RuCo3GeSi3 (space group R3) by PW91 → density of states within about 0.2 eV of the Fermi level 0.572 states/eV per atom, spin polarisation near the Fermi level -53.80 %, largest spin moment on one atom 0.298 μB